With r2SCAN, we obtain for the (132) face of MgHg2Se3 (Imm2, No. 44) a specific surface energy of 0.3 J/m2.
Calculations on the (111) surface of WSi (P213) with r2SCAN yield a specific surface energy of 2.5 J/m2.
Calculations on the (21-30) face of Re3Fe2Si3 (P63/mcm, No. 193) with r2SCAN yield a specific surface energy of 2.4 J/m2.
Calculations on the (20-1) face of InHf6N3 (P21/m, No. 11) with r2SCAN yield a specific surface energy of 1.5 J/m2.
With r2SCAN+rVV10, we obtain for the (211) face of ErTl7 (Fm-3m, No. 225) a specific surface energy of 0.7 J/m2.
With LDA, we obtain for the (011) face of Ir2Si (Pnma, No. 62) a specific surface energy of 2.6 J/m2.
Calculations on the (130) surface of LaYbSe3 (Cmcm) with r2SCAN+rVV10 yield a specific surface energy of 0.6 J/m2.
With r2SCAN, we obtain for the (112) face of SrMg8Al4 (I4/mmm, No. 139) a specific surface energy of 0.8 J/m2.